{"formula": "Co3Pt3Cu", "sg": "Cm", "case": "+4.5% [001]/[010] shear strain", "xc": "PBEsol+DMFT", "largest lasting moment of a d shell in the paramagnet [μB]": 1.331, "largest instantaneous moment of a d shell [μB]": 1.791, "mass enhancement of the quasiparticles": 2.895}
{"formula": "ζ-Mn2N", "sg": "Pbcn", "xc": "PBEsol+DMFT", "largest lasting moment of a d shell in the paramagnet [μB]": 2.663, "largest instantaneous moment of a d shell [μB]": 3.123}